DFT results

When BaPd₃Ga₄ [P4/mmm] is calculated with BLYP, the density of states within about 0.4 eV of the Fermi energy is 0.495 states/eV per atom.
We ran GGA-PBEsol on Ti4Al3 [P63/m] and found that its cell volume per atom is 16 Å³/atom.
When the Mg_{Mn} defect (site 1 of 2) in WMn₂ [P6₃/mmc] (1 out of 24) is calculated with r²SCAN, the unit cell dimension a is 4.685 Å, the c is 7.744 Å, the average nearest-neighbor distance at the 6-coordinate dopant site is 2.459 Å and the atomic volume change ΔΩ/Ω_0 is 1.143 %.
When Ag23AuSn8 [P4/mmm] is calculated with HSE (remark: doubtful), the density of states within about 0.4 eV of the Fermi energy is 0.249 states/eV per atom.